Computed values

r²SCAN predicts that ordered Mg0.5Zn0.5Se (space group Cm) has an εs of 8.0.
r²SCAN predicts that Zn3MgCd2Se6 (space group P1) has an εs of 9.2.
r²SCAN predicts that ordered ZnS0.25Se0.75 (space group Cm) (-1% equibiaxial strain in (001)) has an εs of 9.2.
PBEsol gives Al4TiO8 (space group C2/m) an εs of 26.8.
r²SCAN gives ZnAgRbS2 (space group C2/c) an εs of 13.3.
r²SCAN predicts that NaNbO3 (space group R3m) has an εs of 57.1. Experimentally, NaNbO3 (perovskite, Pbcm) has a static permittivity of 350.
PBEsol predicts that VLi3S2Se2 (space group Cmm2) has an εs of 4.5.
r²SCAN+D3(BJ)-ATM predicts that H2CdO2 (space group Cm) has an εs of 7.5.
GAM predicts that AgPN2 (space group I-42d) has an εs of 12.0.
PBEsol predicts that titanium dioxide-II (uniaxial strain ∥ [010]: +1.2%) has an εs of 66.8. When unstrained TiO2 (rutile, P42/mnm) is measured, the static permittivity is 85 (ceramic).
PBEsol gives MgSrAsH (space group P3m1) (remark: doubtful: it relaxed to a cell whose proportions differ from the given one's by over 8%) an εs of 38.6.
r²SCAN+D3(BJ) predicts that InScK2O4 (space group P2/m) has an εs of 12.7.
PBEsol predicts that Sc3YO8 (space group Cm) has an εs of 13.3.
PBEsol predicts that Zn2NaK3Se4 (space group Cm) has an εs of 10.5.
r²SCAN gives Ra2AsI (space group R-3m) (uniaxial strain ∥ [11-20]: -2%) an εs of 11.8.
PBEsol gives Pb2BaF6 (space group Immm) an εs of 24.9.
r²SCAN gives Zn3Mg3S2Se2Te2 (space group P1) an εs of 8.5.
r²SCAN gives ZrCa6Se8 (space group Fm-3m) an εs of 12.4.
PBEsol predicts that AgNaC2 (space group P4/mmm) has an εs of 6.3.
PBEsol gives AgScSe2 (space group P-421m) (remark: doubtful) an εs of 26.5.
r²SCAN predicts that Au2K6IBr3 (space group C2) has an εs of 5.4.
r²SCAN predicts that BaS3 (space group Aea2) has an εs of 9.3.
PBEsol predicts that Be2Na2PAs (space group P-6m2) has an εs of 12.0.
PBEsol predicts that CsRbH4N2 (space group Pm) (+3% biaxial strain in the (001) plane) has an εs of 17.6.